{"formula": "Lu2 Nb1 O8 Ta1", "sg": "P2, monoclinic", "xc": "DFT-r2SCAN", "mean separation ⟨d⟩ between tantalum and its 6 closest neighbors [Å]": 2.023, "mean separation ⟨d⟩ between niobium and its 6 closest neighbors [Å]": 2.029}
{"formula": "O8 Sc1 Ta2 Y1", "sg": "P2, monoclinic", "xc": "DFT-r2SCAN", "mean separation ⟨d⟩ between tantalum and its 6 closest neighbors [Å]": 2.011}
{"formula": "TaNb2MoAs4", "sg": "P1", "xc": "DFT-r2SCAN", "mean separation ⟨d⟩ between tantalum and its 6 closest neighbors [Å]": 2.612}
{"formula": "ordered Ta0.75Nb0.25S2", "sg": "Immm, orthorhombic", "xc": "DFT-r2SCAN", "mean separation ⟨d⟩ between tantalum and its 6 closest neighbors [Å]": 2.446}
{"formula": "F18 Nb1 Ta2 Zn3", "sg": "Immm, orthorhombic", "xc": "DFT-r2SCAN", "mean separation ⟨d⟩ between tantalum and its 6 closest neighbors [Å]": 1.968}
{"formula": "TaVMo2S6Se2", "sg": "Pm", "xc": "r2SCAN+D3(BJ)", "mean separation ⟨d⟩ between tantalum and its 6 closest neighbors [Å]": 2.441, "mean separation ⟨d⟩ between vanadium and its 6 closest neighbors [Å]": 2.394}